Computed values

MgGa2GeN4 in I-4, (110) surface | r²SCAN (remark: may be polar) | surface energy 2.19 J/m2
Sn2Sb in P-3m1, #164, (01-12) face | r2SCAN+rVV10 | surface energy 0.60 J/m2
RhAlSi6 in R-3, (02-21) surface | r²SCAN (remark: may be polar) | surface energy 1.24 J/m2
In2GeTe3 in Imm2, #44, (101) face | r²SCAN | surface energy 0.24 J/m2
Sc3AlH in Pm-3m, #221, (100) face | r²SCAN | surface energy 1.28 J/m2
LiNi4Be3 in Im-3m, (310) surface, no spin | r²SCAN | surface energy 2.41 J/m2
K2NaAgAl4S8 in P2_12_12_1, #19, (011) face | r2SCAN+rVV10 | surface energy 0.65 J/m2
TlGeTe2 in P2_1/c, #14, (100) face | r²SCAN | surface energy 0.12 J/m2
HfSn2Se4 in Pbam, #55, (010) face | r2SCAN+rVV10 | surface energy 0.20 J/m2
KAl2GeAs in P63mc, (10-10) surface | r2SCAN+rVV10 | surface energy 0.63 J/m2
SrBiCoTiO6 in P4mm, (111) surface | r²SCAN (remark: may be polar) | surface energy 0.94 J/m2
Zn2In in P6_3/mmc, #194, (10-13) face | r²SCAN | surface energy 0.43 J/m2